DFT results

Calculations on one S atom on free-standing monolayer h-BN with a four-atom hole (one N and its three neighbours) whose 6 rim atoms are replaced by O (where it lands) with rev-vdW-DF2 on r2SCAN+rVV10 geometries yield a total magnetization of 2 μ_B.

With r2SCAN, we obtain for an In atom (neighbours O at 2.07, 2.08, 2.09 and 2.13 Å; nearest metal Zn at 3.22 Å; 2.43 Å from the defect) at an O vacancy (charge +2; the missing O was bonded to 3 In; nearest metals In at 2.4 Å, In at 2.5 Å, Zn at 2.8 Å, In at 3.2 Å and In at 3.4 Å) in In-Zn-O in the amorphous phase (In:Zn at. ratio 2:1) (remark: not checked against measurements; a learned potential made the glass; without the cell's charged background, about 0.2 eV higher per unit of positive charge; with the core hole its sign may differ) an In 1s XPS binding energy shift (initial-state approximation) referenced to the mean of all In sites in the defect-free film of 0.48 eV and an initial-state indium 1s core-electron binding energy minus that of the same atom without the defect of 0.52 eV.

Calculations on the reaction Ni(CH3CH(CH2)CH3)(tmeda)Cl* → Ni(CH3C(CH2)CH3)(tmeda)Cl* + H* on Al-terminated Ni2Al3(10-11) (tmeda: tetramethylethylenediamine) with harmonic transition-state theory on rev-vdW-DF2 (remark: this method missed its lab check on barriers; a pose with a barely broken bond is lower; further bonds break past the saddle) yield a base-10 logarithm of the per-site reverse rate constant in s⁻¹ at 300 °C and unit coverages of 4.9.

Calculations on dissociation of adsorbed AlH$_{2}$Br into AlH$_{2}$* and Br* on Al-terminated ZrAl$_{3}$(110) (D0₂₃ structure) with r2SCAN+rVV10//rev-vdW-DF2 (remark: the same calculation in rev-vdW-DF2 missed its lab check) yield a barrier height from the adsorbed reactant to the transition state of 0.29 eV and a transition-state energy referenced to the vapour-phase reactant of -2.16 eV.